{"compound": "InAl3N3P", "space_group": "Pm, no. 6", "system": "neutral aluminum vacancy (VAl) (site 1 of 3), 32-atom supercell", "method": "DFT-PBEsol", "remark": "doubtful: the moment doesn't fit the electron count, so bands are partly filled on this k-mesh", "net spin moment of the cell [μB]": 0.848, "largest spin moment on one atom [μB]": 0.216}
{"compound": "Pd5SnGe", "space_group": "P4/mmm, no. 123", "method": "HSE03", "density of states within about 0.4 eV of the Fermi level [states/eV per atom]": 0.178}
{"compound": "SrCuCrS3", "space_group": "P21/m, no. 11", "method": "r²SCAN+rVV10", "energy of formation [eV/atom]": -1.39}
{"compound": "HfSeTe", "space_group": "C2/m, no. 12", "system": "two-dimensional structure, 1 monolayer", "method": "r²SCAN+D3(BJ)", "cleavage energy [J/m2]": 0.33}